Simulation summary

Sr2Mn2NCl5 (P-421m) by r2SCAN+U+rVV10 → largest atomic moment 3.76 μB, magnetisation 0.00 T, lead of parallel spins over the best other order -269 meV per magnetic atom